DFT results

* oxygen vacancy (V_O) in amorphous indium gallium zinc oxide with In:Ga:Zn = 3:2:1: DD-PBE0 (remark: a learned potential made the glass; not checked against measurements; some of its traps are shallow in r2SCAN, and may ionise in a larger cell; at some sites another trap is over 1 eV lower) std. dev. of ε(+2/0) across sites, each charge state taken after any hop to lower energy 0.26 eV
* interstitial hydrogen in amorphous tin zinc oxide (Sn:Zn = 1:2): DD-PBE0 (remark: a learned potential made the glass; not checked against measurements; some of its traps are shallow in r2SCAN, and may ionise in a larger cell) standard deviation of the ε(+1/-1) transition level across defect sites 0.26 eV, std. dev. of ε(+1/-1) across sites, each charge state taken after any hop to lower energy 0.24 eV, standard deviation over sites of the (+1/-1) transition level (only hydride configurations counted for charge -1) 0.26 eV
* interstitial H in amorphous In-Sn oxide (In:Sn = 5:1): HSE (remark: a learned potential made the glass; not checked against measurements; the RPA puts such levels lower in energy) standard deviation over sites of the (+1/-1) transition level (only hydride configurations counted for charge -1) 0.23 eV
* an O vacancy in amorphous In-Si-Zn oxide (In:Si:Zn = 3:1:2): DD-PBE0 (remark: a learned potential made the glass; not checked against measurements; leaves out sites that trap nothing; some of its traps are shallow in r2SCAN, and may ionise in a larger cell) standard deviation of the ε(+2/0) transition level across defect sites 0.52 eV, std. dev. of ε(+2/0) across sites, each charge state taken after any hop to lower energy 0.43 eV, site-to-site standard deviation of the ε(+2/0) charge-transition level, both charge states at the same site 0.58 eV
* Cl on O's site in amorphous Ga-Zn oxide (Ga:Zn = 1:2): DD-PBE0 (remark: a learned potential made the glass; not checked against measurements; some of its traps are shallow in r2SCAN, and may ionise in a larger cell) standard deviation of the ε(+1/-1) transition level across defect sites 0.26 eV
* O_i in low-density a-InGaZnO4 (ρ = 5.24 g/cm³): HSE06 (relaxed in HSE06) (remark: a learned potential made the glass; not checked against measurements, and a related check on crystals missed) standard deviation of the ε(0/-1) transition level across defect sites 0.29 eV, RMS deviation of E(0/-1) − E_V from its site average 0.28 eV
* interstitial H in amorphous In-Ga-Zn oxide (In:Ga:Zn = 10:1:1): HSE (remark: a learned potential made the glass; not checked against measurements; the RPA puts such levels lower in energy) standard deviation over sites of the (+1/-1) transition level (only hydride configurations counted for charge -1) 0.22 eV